Computed values

With r2SCAN, we obtain for Cu$_{2}$Pt$_{5}$Pd$_{5}$ in C2/m a per-atom electron population of the occupied Pd(4d) states of 9.3, a normalized first moment of the occupied Pd 4d projected density of states about E$_{F}$ of -2.82 eV, a per-atom electron population of the occupied Pt(5d) states of 9.0, a normalized first moment of the occupied Pt 5d projected density of states about E$_{F}$ of -3.13 eV, a per-atom electron population of the occupied Cu(3d) states of 9.7 and a normalized first moment of the occupied Cu 3d projected density of states about E$_{F}$ of -2.14 eV. Calculations on AgCrTi in P4/nmm with r2SCAN yield an interband contribution to ε$_{2}$ at 0.5 eV of 77, an interband contribution to ε$_{2}$ at 0.75 eV of 53, an interband contribution to ε$_{2}$ at 1 eV of 44, an interband contribution to ε$_{2}$ at 1.25 eV of 41, an interband contribution to ε$_{2}$ at 1.5 eV of 30 and an interband contribution to ε$_{2}$ at 2 eV of 25. With r²SCAN+rVV10 shifted to the HSE06 gap, we obtain for LaKTeS in R3m a calculated absorption onset relative to the band gap of 0.56 eV, a threshold energy for direct absorption of 10 per micrometer of 3.02 eV, a linear absorption coefficient (direct transitions, 589 nm) of 0.00 per μm and a theoretical maximum power conversion efficiency of a 0.5 μm thick solar cell from direct absorption of 4.5 %. Calculations on BiBaSb in P2$_{1}$/m with r²SCAN+rVV10 yield a 5d-projected local density of states at the Fermi level per eV per barium atom of 0.065, a 6s-projected local density of states at the Fermi level per eV per bismuth atom of 0.008, a 6p-projected local density of states at the Fermi level per eV per bismuth atom of 0.069, a 5s-projected local density of states at the Fermi level per eV per antimony atom of 0.016 and a 5p-projected local density of states at the Fermi level per eV per antimony atom of 0.18. Calculations on PbAm2Si2S8 in Cc with r2SCAN yield an average volume per atom of 23.9 Å^3/atom. Calculations on Au$_{3}$P$_{11}$ in Cm with r2SCAN yield an effective hole mass along a direction tilted 8° from the c axis of 0.15 m0, a m*$_{h}$,b of 0.42 m0 and a hole effective mass at 8 degrees from the direction perpendicular to the bc plane of 0.74 m0. With r2SCAN, we obtain for Hf$_{3}$C$_{2}$ in R$\bar{3}$m a 5d-projected local density of states at the Fermi level per eV per hafnium atom of 0.61 and a 2p-projected local density of states at the Fermi level per eV per carbon atom of 0.11. Calculations on PdAu5Zn4 in P4/mmm with r2SCAN yield an optical absorption per unit volume of a small spherical particle in water between 400 and 700 nm of 19 μm²/μm³ and an optical absorption per unit volume of a small spherical particle in water between 700 and 1350 nm of 2.1 μm²/μm³.